Simulation summary

HSE12 gives a (10-10) film of Ti2NiAl3 (about 9 Å thick (on the ordered crystal's own axes)) a magnetic moment of 0.48 μB/atom. hybrid DFT (HSE06) gives the rhombohedral In₂Ga₂N₃As (112̄0) surface [R3m] (8.9 Å film) a calculated smallest direct gap of 0.521 eV. optB86b-vdW predicts that Ni substituting for Co (site 4 of 4) in Mo2Ru3Co2 [P3m1] (25% Ni) (remark: doubtful) has a density of states within about 0.4 eV of the Fermi level of 1.106 states/eV per atom, a spin polarisation near the Fermi level of -8.85 %, a net spin moment of the cell of 2.028 μB and a largest spin moment on one atom of 1.601 μB. hybrid DFT (HSE06) predicts that tetragonal Zn₄Te₃Se [I4mm] has a calculated band gap of 1.69 eV.